Calculated properties

Calculations on TiW5Al2 (P-4m2) with HSE12s yield a calculated band-gap energy of 0.00 eV. Calculations on S substituting for P in rock-salt YP (Fm-3m) (1 in 16) with MS-PBEl yield a substitution energy of -1.44 eV. With GGA-PBEsol, we obtain for ScAlGe (C2/m) an atomic volume of 17.7 Å3/atom. Calculations on a (10-10) surface slab of AlSiO3 (~8 Å thick, indexed on the ordered crystal's axes, outermost O replaced by Se) with GGA-PBEsol yield an IP of 4.94 eV. Measurements on AlSb (sphalerite, F-43m) find a formation enthalpy of -12.44 kcal/mol (298 K, extrapolated from 800 K with constant ΔCp, solid-electrolyte emf). With WC, we obtain for aluminum antimonide (Cm) (remark: doubtful: it includes the strain energy of another functional's geometry) a formation energy of 0.14 eV per atom. With r²SCAN, we obtain for a (010)-oriented surface of PbSnSSe (Cm) (slab thickness = 4.2 Å) an IP of 5.35 eV. Calculations on Ca4BiAsO (Cmcm) with HSE (remark: doubtful: it includes the strain energy of another functional's geometry) yield a mixing energy relative to Ca4Bi2O and Ca4As2O in the I4/mmm structure of 17.92 meV per atom. Calculations on Mo3VS5Se3 (P3m1) with HISS yield a largest atomic spin magnetic moment of 1.213 Bohr magnetons.